Calculated properties

LDA + Kubo-Greenwood on PBEsol geometries predicts that random vacancies on the Li sublattice of cubic Al-Li compound Al<sub>3</sub>Li in Pm-3m (c = 5.8/100 per lattice site, or 23% relative to Li sites only, static ions, directional average) (remark: not checked against measurements; the extrapolation to zero broadening is over 20% unsure) has an electrical resistivity in the T → 0 limit of 1.4 μΩ-cm and a concentration-normalised residual resistivity of the defects of 0.24 μΩ cm per % of sites.
r²SCAN + Kubo-Greenwood on PBEsol geometries predicts that Ta<sub>54</sub>C<sub>36</sub>N<sub>10</sub> in the amorphous state (melt-quenched, static structure) (remark: this method missed its lab check on glasses; some light atoms bonded to each other; one sample is partly crystalline; a learned potential made the glass) has a residual (temperature-independent) part of the resistivity of 215 μΩ-cm.
PBEsol + Kubo-Greenwood predicts that randomly placed Sc atoms on Al sites in Al3Sc in Pm-3m (5.8 per 100 lattice sites, or 8% of the Al sites, atoms at rest, averaged over directions) (remark: not checked against measurements) has an electrical resistivity in the T → 0 limit of 87.6 μΩ-cm and a concentration-normalised residual resistivity of the defects of 15 μΩ cm per % of sites.
LDA + Kubo-Greenwood on PBEsol geometries predicts that random vacancies on the Ru sublattice of cubic ruthenium silicide RuSi in Pm-3m (c = 2.8/100 per lattice site, or 6% relative to Ru sites only, static ions, directional average) (remark: not checked against measurements; the extrapolation to zero broadening is over 20% unsure) has an electrical resistivity in the T → 0 limit of 14.3 μΩ-cm and a concentration-normalised residual resistivity of the defects of 5.1 μΩ cm per % of sites.